DFT results

When CsCl-type YSb [Pm-3m] is calculated with r2SCAN+rVV10, the D_calc is 6.45 g/cm³, the E_hull (compound itself excluded from the hull) is 438 meV per atom, the cohesion energy is 4.54 eV atom⁻¹ and the DOS at the Fermi level is 0.52 per eV per atom. In the lab, YSb (Fm-3m) shows a cohesive energy of 911 kJ/mol (heats of formation). In the lab, YSb (cubic, Fm-3m) shows a density of 5.97 g/cm³.
We ran r2SCAN on hexagonal InSc2Se [P6_3/mmc] and found that its D_calc is 5.23 g/cm³, its E_hull (compound itself excluded from the hull) is 62 meV per atom, its cohesion energy is 4.38 eV atom⁻¹ and its DOS at the Fermi level is 0.61 per eV per atom.
When W4B3 [Pc] is calculated with r2SCAN, the D_calc is 15.92 g/cm³, the E_hull (compound itself excluded from the hull) is -6 meV per atom, the cohesion energy is 7.54 eV atom⁻¹ and the DOS at the Fermi level is 0.36 per eV per atom.
We ran r2SCAN+rVV10 on hexagonal V2Se3S [P-6m2] and found that its D_calc is 5.17 g/cm³, its E_hull (compound itself excluded from the hull) is 32 meV per atom, its cohesion energy is 4.40 eV atom⁻¹ and its DOS at the Fermi level is 0.07 per eV per atom.
When Nb2Se [C2/m] is calculated with PBEsol, the D_calc is 8.07 g/cm³, the E_hull (compound itself excluded from the hull) is -4 meV per atom and the DOS at the Fermi level is 0.54 per eV per atom.
When CaAl4 [I4/mmm] is calculated with PBEsol, the D_calc is 2.37 g/cm³, the E_hull (compound itself excluded from the hull) is 31 meV per atom and the DOS at the Fermi level is 0.32 per eV per atom. Measurements on CaAl4 (phase not stated) find a density of 2.33 g/cm³ (X-ray density).
We ran r2SCAN+rVV10 on monoclinic NbPrSrBaO6 [P2_1] and found that its D_calc is 6.00 g/cm³ and its E_hull (compound itself excluded from the hull) is 15 meV per atom.
When cubic Ga8Au3Pt [Pm-3m] is calculated with r2SCAN, the D_calc is 10.00 g/cm³, the E_hull (compound itself excluded from the hull) is -6 meV per atom, the cohesion energy is 3.54 eV atom⁻¹ and the DOS at the Fermi level is 0.29 per eV per atom.
We ran r2SCAN on orthorhombic ZnBa2As2 [Ibam] and found that its D_calc is 5.29 g/cm³, its E_hull (compound itself excluded from the hull) is -64 meV per atom and its cohesion energy is 3.42 eV atom⁻¹.
When cubic calcium fluosilicate [Fm-3m] is calculated with r2SCAN, the D_calc is 2.49 g/cm³, the E_hull (compound itself excluded from the hull) is -60 meV per atom and the cohesion energy is 5.27 eV atom⁻¹. In the lab, CaSiF6 (tetragonal) shows a density of 2.662 g/cm³.
When Sr-åkermanite (distrontium magnesium disilicate) is calculated with r2SCAN, the D_calc is 3.68 g/cm³, the E_hull (compound itself excluded from the hull) is -18 meV per atom and the cohesion energy is 6.12 eV atom⁻¹.
When calcite-type FeBO3 [R-3c] is calculated with r2SCAN, the D_calc is 4.26 g/cm³, the E_hull (compound itself excluded from the hull) is 1 meV per atom and the cohesion energy is 5.99 eV atom⁻¹. Experimentally, it has a density of 4.28 g/cm³ (trigonal, 298 K, X-ray density).
When trigonal praseodymium oxysulphide [P-3m1] is calculated with r2SCAN, the D_calc is 5.97 g/cm³ and the E_hull (compound itself excluded from the hull) is -128 meV per atom. When it is measured, the density is 6.16 g/cm³ (hexagonal).
We ran r2SCAN on AgZn2Al2 [R-3m] and found that its D_calc is 6.24 g/cm³, its E_hull (compound itself excluded from the hull) is 27 meV per atom, its cohesion energy is 2.60 eV atom⁻¹ and its DOS at the Fermi level is 0.22 per eV per atom.
When CuNi(CN)4 [Cmcm] is calculated with r2SCAN+rVV10, the D_calc is 2.60 g/cm³, the E_hull (compound itself excluded from the hull) is 406 meV per atom and the cohesion energy is 5.52 eV atom⁻¹.
We ran r2SCAN on triclinic TaMnO4 [P-1] and found that its D_calc is 7.55 g/cm³, its E_hull (compound itself excluded from the hull) is 0 meV per atom and its cohesion energy is 6.43 eV atom⁻¹.
When hexagonal Sn4Mn6HoGe2 [P6/mmm] is calculated with r2SCAN, the D_calc is 8.01 g/cm³, the E_hull (compound itself excluded from the hull) is 7 meV per atom and the DOS at the Fermi level is 0.52 per eV per atom.
We ran r2SCAN on orthorhombic GaCdON [Pca2_1] and found that its D_calc is 6.55 g/cm³, its E_hull (compound itself excluded from the hull) is 50 meV per atom and its cohesion energy is 3.79 eV atom⁻¹.
When Hg7Cd24RhTe32 [P-43m] is calculated with r2SCAN+rVV10, the D_calc is 6.25 g/cm³, the E_hull (compound itself excluded from the hull) is 37 meV per atom, the cohesion energy is 2.33 eV atom⁻¹ and the DOS at the Fermi level is 0.00 per eV per atom.
We ran r2SCAN on ScMoO4 [C2/m] and found that its D_calc is 4.94 g/cm³, its E_hull (compound itself excluded from the hull) is 50 meV per atom and its cohesion energy is 6.31 eV atom⁻¹.
When orthorhombic Ti3B3N [Cmcm] is calculated with r2SCAN, the D_calc is 4.79 g/cm³, the E_hull (compound itself excluded from the hull) is 20 meV per atom, the cohesion energy is 6.64 eV atom⁻¹ and the DOS at the Fermi level is 0.28 per eV per atom.
We ran r2SCAN on Ag8GaAl2 [P21/m] and found that its D_calc is 8.91 g/cm³, its E_hull (compound itself excluded from the hull) is 35 meV per atom, its cohesion energy is 3.02 eV atom⁻¹ and its DOS at the Fermi level is 0.26 per eV per atom.
When orthorhombic SnTl2Li2Te4 [Ibam] is calculated with r2SCAN+rVV10, the D_calc is 6.07 g/cm³, the E_hull (compound itself excluded from the hull) is 40 meV per atom and the cohesion energy is 2.94 eV atom⁻¹.
When ZrRhSi2 [Pnma] is calculated with r2SCAN, the D_calc is 6.81 g/cm³, the E_hull (compound itself excluded from the hull) is 59 meV per atom, the cohesion energy is 5.97 eV atom⁻¹ and the DOS at the Fermi level is 0.43 per eV per atom.
We ran r2SCAN on hexagonal Cd4Sc5 [P6_3/mcm] and found that its D_calc is 5.53 g/cm³, its E_hull (compound itself excluded from the hull) is 64 meV per atom, its cohesion energy is 2.94 eV atom⁻¹ and its DOS at the Fermi level is 1.09 per eV per atom.
We ran r2SCAN+rVV10 on KPd3Te4 [Fmm2] and found that its D_calc is 6.16 g/cm³, its E_hull (compound itself excluded from the hull) is 82 meV per atom, its cohesion energy is 3.49 eV atom⁻¹ and its DOS at the Fermi level is 0.50 per eV per atom.
When InHf6N4 [Cmcm] is calculated with r2SCAN, the D_calc is 13.15 g/cm³, the E_hull (compound itself excluded from the hull) is 120 meV per atom, the cohesion energy is 6.80 eV atom⁻¹ and the DOS at the Fermi level is 0.39 per eV per atom.
When orthorhombic IrNi2 [Immm] is calculated with r2SCAN, the D_calc is 14.28 g/cm³, the E_hull (compound itself excluded from the hull) is 33 meV per atom, the cohesion energy is 5.46 eV atom⁻¹ and the DOS at the Fermi level is 0.84 per eV per atom.
We ran r2SCAN on melilite-type ZnCa2Si2O7 and found that its D_calc is 3.42 g/cm³, its E_hull (compound itself excluded from the hull) is 8 meV per atom and its cohesion energy is 5.88 eV atom⁻¹. Experimentally, it has a density of 3.4 g/cm³ (hardystonite).
When orthorhombic Cu2SiTe3 [Imm2] is calculated with r2SCAN+rVV10, the D_calc is 5.81 g/cm³, the E_hull (compound itself excluded from the hull) is 24 meV per atom, the cohesion energy is 3.52 eV atom⁻¹ and the DOS at the Fermi level is 0.12 per eV per atom. In experiments on Cu2SiTe3 (phase not stated), the density is 5.47 g/cm³.
When Fe3Al2Si3 [P-1] is calculated with r2SCAN, the D_calc is 5.31 g/cm³, the E_hull (compound itself excluded from the hull) is -14 meV per atom and the cohesion energy is 4.69 eV atom⁻¹.
We ran r2SCAN on triclinic Nb7Zr21C28O [P1] (spin polarisation off) and found that its D_calc is 6.82 g/cm³, its cohesion energy is 7.60 eV atom⁻¹ and its DOS at the Fermi level is 0.222 per eV per atom.